First-principles data

Calculations on TS1 for Si–N bond cleavage in SiF₃–NHSiH₃ (silicon nitride cluster model) by OH⁻ in water (1 further explicit water, etchant at 1 mol/L, associative path; at this point: Si-O forms and 2 H transfers) with B3LYP-D4/C-PCM yield a distance between the central Si and the leaving N of 1.658 Å, a magnitude of the imaginary wavenumber of 67 cm⁻¹, an incipient Si–O bond length of 2.920 Å and an angle between the forming bond and the leaving-group bond of 81 deg.

Calculations on an O atom (bonded to 3 Ga; 3.89 Å from the defect) at an O vacancy (charge +2; the missing O was bonded to 3 Ga; nearest metals Ga at 1.9 Å, Ga at 2.4 Å, Ga at 2.7 Å, Ga at 3.0 Å and Ga at 3.2 Å) in amorphous Ga₂O₃ with LAK on r2SCAN geometries (remark: such values missed their lab check; a learned potential made the glass) yield a NQCC C_Q for ¹⁷O of 5.74 MHz.

Calculations on an O atom (bonded to 2 In and 1 Ga at 1.84 to 2.16 Å) in amorphous In-Ga oxide (In:Ga = 1:2) (defect-free, quenched sample 4) with r2SCAN with semicore states (remark: such values missed their lab check; a learned potential made the glass) yield a NQCC C_Q for ¹⁷O of 6.12 MHz.

Calculations on O diffusion along the coincidence interface of Cu(111) with Ru(0001) (matched at 13:12 surface cells, rotated by 16.1°, Ru strained by -2.7% and -2.7%) with RPBE (remark: the same calculation in r2SCAN missed its lab check; an idealized interface; metastable, as the host can rebuild around the defect) yield a diffusion activation energy along [1̄01], including any defect formation of 0.91 eV, a diffusion activation energy along [12̄1], including any defect formation of 0.91 eV, an activation energy in the easiest direction minus the bulk value of 0.45 eV and an activation energy of the triple product sδD_gb minus that of bulk diffusion (easiest direction) of -0.41 eV.

Calculations on an In atom (bonded to 5 O; 3.93 Å from the defect) at an O vacancy with one H 2.1 Å away (charge -1; as H on metal; the missing O was bonded to 3 In and 1 Zn; the metals nearest to the vacant site are Zn at 1.7 Å, In at 1.7 Å, In at 2.1 Å, In at 2.6 Å and Zn at 3.6 Å) in amorphous indium gallium zinc oxide with an atomic ratio of In:Ga:Zn = 2:1:2 with LAK on r2SCAN geometries (remark: such values missed their lab check, which had only other elements; a learned potential made the glass; it may ionize in a larger cell; metals trap two of the electrons, and in HSE06 such forms are almost never as stable as charge +1) yield a C_Q(¹¹⁵In) of 150 MHz.

Calculations on the etch step *TaBr3 + *Br → TaBr4(g) (the Ta is an adatom, and takes Br from the terrace) on Ta(110) with a terrace Br coverage of 0.8 nm⁻² (cell area 1.23 nm²) with r2SCAN+rVV10 (remark: the open-shell product is less sure) yield a zero-point correction to the reaction energy to the separated products of -0.02 eV.

With PBEsol on HSE06 geometries, we obtain for C on Si's site (charge +1; spin moment 1 μB; 2.3 Å into the 4H-SiC from the interface; nearest its centre are C at 0.0 Å, C at 1.5 Å and C at 1.5 Å) in a stack of SiO₂/4H-SiC(11̄00) (remark: atoms' shifts narrowly missed their lab check; one small model of the interface) a defect-induced initial-state C 1s binding-energy shift for one atom 3.2 Å from the defect center (lower-valued of 2 site types at that distance) of 0.38 eV, a defect-induced initial-state C 1s binding-energy shift for one atom 3.2 Å from the defect center (higher-valued of 2 site types at that distance) of 0.47 eV and a defect-induced initial-state Si 2p core-level shift for one atom 3.2 Å from the defect center of 0.90 eV.

Calculations on the band of the bend of CH bonded to two C and Ru (mixed with the C-C stretch of CH bonded to two C and Ru; the highest in wavenumber of 3 such; 2 modes per cell) at the reacting site before the step O-H* + O-Ru(EtCp)* → (O)2Ru* + EtCpH (earlier: Ru(EtCp)(dmpd) binds at O-H and loses dmpd as Hdmpd; dmpd = 2,4-dimethylpentadienyl) on amorphous SiO₂ slab bearing 4.1 OH per square nanometer of surface (simulation cell of 1.5 nm²) with r2SCAN+rVV10 (remark: such values missed their lab check in r2SCAN+rVV10; one small patch, and a learned potential made the glass) yield an intensity-weighted band centre (harmonic) of 1232 cm⁻¹.

Calculations on the vapour-phase ligand metathesis SiH(N(CH₃)₂)3 + BH₃ → SiH₂(N(CH₃)₂)2 + BH₂N(CH₃)₂ with ωB97X-D3(BJ) yield a r_Si–H (new bond in product 1) of 1.49 Å, a Mayer bond order of the new Si-H bond in the first product of 0.94, a q_Hirshfeld(Si) in product 1 of 0.38 e, a d(B–N) of the new bond in the second product of 1.39 Å, a Mayer bond order of the second product's new boron–nitrogen bond of 1.45 and a Hirshfeld atomic charge of B in the second reaction product of 0.10 e.

With PBE0-D3(BJ) on r2SCAN+rVV10 geometries, we obtain for the reaction Si-O + HBr → Si-Br + H-O of one molecule with one Si-O bond in methylated silica glass (SiCOH) with three Si atoms per methyl group (simulation cell Si₃₀C₁₀O₅₅H₃₀) (attack on Si bonded to 3 O and 1 C, cleaving one typical 1.63 Å bond to O that bridges 2 Si at 144°) (remark: the glass is a bond-switching model) a calculated gamma-point energy gap of the simulation cell before exposure to the molecule of 8.08 eV and a calculated Γ–Γ gap of the periodic cell at the reactant-complex geometry of 7.50 eV.

With ωB97M-V/SMD//B3LYP-D4, we obtain for the aqueous cleavage of the Ge-O bond of GeF3-OSi(OH)3 (a cluster model of a silicate of Ge) by HCl (3 further explicit waters, etchant at 1 mol/L, its parts already together, associative path) (remark: this method missed its lab check) an electronic energy ΔE of transition state 4 (H transfer) with respect to the free reactants of -88.2 kJ/mol, a ΔE(INT4, adduct) vs. separated reactants of -88.8 kJ/mol, an electronic energy of the fifth transition state (Ge–O bond breaking) relative to the isolated reactants of -81.6 kJ/mol and a ΔE_elec of the product complex vs. separated reactants of -110.3 kJ/mol.

With HSE06 on r2SCAN geometries, we obtain for an O atom (neighbours Zn at 1.86 Å (which has 3 O), Zn at 1.99 Å (4 O), Zn at 2.05 Å (4 O), Zn at 2.08 Å (5 O); 4.0 Å from the defect) at interstitial H (charge -1; as H on metal; nearest metals Zn at 1.6 Å, Zn at 1.7 Å, Zn at 3.1 Å, Zn at 3.5 Å and Ga at 3.5 Å) in amorphous Ga-Zn oxide (Ga:Zn = 1:5) (remark: such values missed their lab check; a learned potential made the glass; usually not the lowest form at this charge; includes a lasting rearrangement of the glass) a NQCC C_Q for ¹⁷O of -2.88 MHz and a quadrupolar asymmetry of 0.67.